Computed values

Formula	Symmetry	System	Theory	Remark	⁶⁹Ga nuclear quadrupole coupling eQV_zz/h [MHz]
InGaZnO4	P2/m	Fe on Ga's site, Ga and Zn ordered in rows, charge +1, spin 2, about Cs symmetry, nucleus: Ga with 5 O at 1.87 to 2.15 Å, 3.32 Å from the atom with the most spin, mean of 2 alike	DD-PBE0 on HSE06 geometries	the sign means little, as η is near 1	-8.35